Simulation summary

[DFT-PBEsol] A-lanthanum(III) oxide (remark: doubtful): hole effective mass (harmonic mean over directions) = 1.871 m0
[DFT-PBEsol] rocksalt sodium bromide (space group #225), (001) plane strained biaxially by -3.6%, remaining dimensions unchanged: hole effective mass (harmonic mean over directions) = 0.886 m0, mean in-plane stress (negative in compression) = -2.579 GPa
[DFT-PBE] Bi1 Li2 Nb1 O6 (space group #146), -1% biaxial strain parallel to (0001): hole effective mass (harmonic mean over directions) = 1.987 m0
[DFT-PBEsol] O6 Pb1 Sr1 Zr2 (space group #121), +3% biaxial strain parallel to (001): hole effective mass (harmonic mean over directions) = 1.596 m0, E_strain = 20.50 meV per atom, mean in-plane stress (negative in compression) = 7.634 GPa
[WC] ZrSiO4 (zirconium orthosilicate) (space group #216) (remark: doubtful): hole effective mass (harmonic mean over directions) = 2.075 m0
[GLLB-SC] Be1 Cd2 Hg1 S4 (space group #25) (remark: doubtful): hole effective mass (harmonic mean over directions) = 0.477 m0
[r2SCAN+rVV10] RbKAl2H8 (space group Cmmm): hole effective mass (harmonic mean over directions) = 0.878 m0
[GLLB-SC] AlPO4 (aluminum orthophosphate) (space group #82), [110] axis strained uniaxially by +1.2%: hole effective mass (harmonic mean over directions) = 4.474 m0
[DFT-PBEsol] Ga3 O6 Sc1 (space group #146): hole effective mass (harmonic mean over directions) = 2.164 m0
[DFT-PBEsol] ordered Mg0.5Zn0.5O (space group #12), +1.5% biaxial strain parallel to (001): hole effective mass (harmonic mean over directions) = 1.610 m0, E_strain = 3.901 meV per atom, mean in-plane stress (negative in compression) = 4.237 GPa
[DFT-PBEsol] Ga3Al2P5 (space group R3m), on the lattice of Ga3Al2As5: hole effective mass (harmonic mean over directions) = 0.202 m0
[DFT-PBE] La4Zr3O12 (space group R-3): hole effective mass (harmonic mean over directions) = 1.147 m0